First-principles data

HPbOI (Pnma), Sb substituting for Pb, 25% Sb by r2SCAN → total magnetic moment per cell 1 μ_B, highest spin magnetic moment among all atomic sites 0.190 μ_B
MgHg2SSe2 (Cmc2_1, No. 36) by PET-OMAD-S (machine-learned potential) → enthalpy of formation -0.56 eV per atom